First-principles data

Rh diffusion in bulk hcp Ru | r2SCAN meta-GGA (remark: this method missed its lab check) | energy barrier for migration of the pair formed by Rh on a Ru site and a Ru vacancy 2.40 eV